{"compound": "the intermediate in the aqueous cleavage of the Ge-Ge bond of GeH(GeH3)2-GeH3 (a cluster model of germanium) by water (helped by NH3)", "system": "3 further explicit waters, etchant at 1 mol/L, direct path with no adduct; at this point: with the bond broken and a new group on the center", "method": "ωB97M-V/SMD//B3LYP-D4", "central Ge atomic charge (IAO) [e]": 0.55, "charge of the departing Ge atom in the intrinsic atomic orbital basis [e]": -0.39, "Wiberg bond order (WBO) of the new germanium–oxygen bond": 0.70}
{"compound": "the fourth intermediate in the aqueous oxidation of the Ge-Si bond of GeH(OH)2-SiH3 (a cluster model of SiGe) by H2O2 with HF", "system": "3 further explicit waters, etchant at 1 mol/L, its parts already together, multistep oxidation; at this point: with the bond broken and nothing in its place", "method": "ωB97M-V/SMD//B3LYP-D4", "central Ge atomic charge (IAO) [e]": 0.52, "charge of the departing Si atom in the intrinsic atomic orbital basis [e]": 1.03}